{"formula": "Co4HfNbSi4 (cobalt hafnium niobium silicide)", "sg": "Cmmm", "case": "+1.6% uniaxial strain along [100]", "xc": "DFT (r2SCAN)", "cell volume per atom [Å³/atom]": 12.9}